Simulation summary

monoclinic zirconium(IV) oxide (P2_1/c), Bi-on-Zr substitution, charge 0, spin 1/2, about C1 symmetry, nucleus: Bi with 7 O at 2.13 to 2.43 Å, part of the defect and with the most spin
functional: DFT-HSE06
remark: this charge is never the stable one; the isotropic part lacks core polarization
²⁰⁹Bi hyperfine tensor eigenvalue smallest in magnitude: 29509 MHz
²⁰⁹Bi Ayy (principal hyperfine value intermediate in magnitude): 29535 MHz
²⁰⁹Bi hyperfine coupling, principal component largest in absolute value: 29596 MHz

H interstitial in an amorphous In-Si mixed oxide (In:Si = 14:1 by moles of metal), mean over sites, Fermi level at the conduction band minimum, against ½H2
functional: DFT-r2SCAN
remark: a learned potential made the glass; not checked against measurements; some of its traps are shallow in r2SCAN, and may ionise in a larger cell
formation energy at charge -1: 1.37 eV